low-density amorphous InGaZnO4 (4.75 g/cm³), In atom (neighbours O at 2.10, 2.14, 2.15, 2.20, 2.24 and 2.42 Å; nearest metal In at 3.15 Å; 2.69 Å from the defect) at interstitial H (charge +1; as a hydroxyl; nearest metals In at 2.6 Å, In at 2.7 Å, Zn at 3.0 Å, Zn at 3.6 Å and Zn at 3.8 Å)
functional: r²SCAN
remark: such values missed their lab check, which had only other elements; a learned potential made the glass
C_Q (e²qQ/h) of ¹¹⁵In: 240 MHz
asymmetry parameter η of the electric field gradient tensor: 0.35

amorphous In2O3, In atom (bonded to 5 O; 2.99 Å from the defect) at interstitial H (charge -1; as a hydroxyl; nearest metals In at 2.3 Å, In at 2.6 Å, In at 2.7 Å, In at 2.8 Å and In at 3.0 Å)
functional: r²SCAN
remark: such values missed their lab check, which had only other elements; a learned potential made the glass; it may ionize in a larger cell; metals trap two of the electrons, and in HSE06 such forms are almost never as stable as charge +1; includes a lasting rearrangement of the glass
C_Q (e²qQ/h) of ¹¹⁵In: 188 MHz
asymmetry parameter η of the electric field gradient tensor: 0.87

amorphous In-Zn oxide (In:Zn = 1:1), In atom (bonded to 5 O at 2.08 to 2.21 Å), defect-free, quenched sample 1
functional: HSE06 on r²SCAN geometries
remark: such values missed their lab check, which had only other elements; a learned potential made the glass
C_Q (e²qQ/h) of ¹¹⁵In: 361 MHz

amorphous 2:1:2 indium-gallium-zinc oxide, In atom (bonded to 5 O; 3.46 Å from the defect) at interstitial H (charge +1; as a hydroxyl; nearest metals Zn at 2.4 Å, Zn at 2.5 Å, In at 2.8 Å, Ga at 3.0 Å and In at 3.1 Å)
functional: LAK on r²SCAN geometries
remark: such values missed their lab check, which had only other elements; a learned potential made the glass
C_Q (e²qQ/h) of ¹¹⁵In: 154 MHz

amorphous 3:2:1 indium-gallium-zinc oxide, In atom (bonded to 6 O; 3.69 Å from the defect) at an O vacancy holding one H (charge +1; as H on metal; the missing O was bonded to 3 In and 1 Ga; nearest metals In at 1.9 Å, In at 2.2 Å, In at 2.6 Å, Ga at 2.7 Å and In at 3.8 Å)
functional: HSE06 on r²SCAN geometries
remark: such values missed their lab check, which had only other elements; a learned potential made the glass
C_Q (e²qQ/h) of ¹¹⁵In: 148 MHz

amorphous 5:1:3 indium-gallium-zinc oxide, In atom (bonded to 6 O at 2.11 to 2.26 Å), defect-free, quenched sample 1
functional: HSE06 on r²SCAN geometries
remark: such values missed their lab check, which had only other elements; a learned potential made the glass
C_Q (e²qQ/h) of ¹¹⁵In: 70 MHz

amorphous 3:1:1 indium-gallium-zinc oxide, In atom (bonded to 6 O at 2.07 to 2.51 Å), defect-free, quenched sample 1
functional: r²SCAN
remark: such values missed their lab check, which had only other elements; a learned potential made the glass
C_Q (e²qQ/h) of ¹¹⁵In: -301 MHz
asymmetry parameter η of the electric field gradient tensor: 0.25

a-InZnO (In:Zn = 5:1), In atom (bonded to 6 O; 3.09 Å from the defect) at interstitial H (charge +1; as a hydroxyl; nearest metals In at 2.5 Å, In at 2.7 Å, In at 2.8 Å, In at 2.8 Å and In at 2.9 Å)
functional: r²SCAN
remark: such values missed their lab check, which had only other elements; a learned potential made the glass
C_Q (e²qQ/h) of ¹¹⁵In: -178 MHz
asymmetry parameter η of the electric field gradient tensor: 0.69